Calculated properties

crystal & symmetry & functional & remark & highest phonon wavenumber at q = 0 (without LO–TO splitting) [1/cm] \\
\hline
rhombohedral Mg$_{2}$Hg$_{5}$S$_{7}$ & No. 160 & MACE-MPA-0 (machine-learned potential) & without LO-TO splitting & 320 \\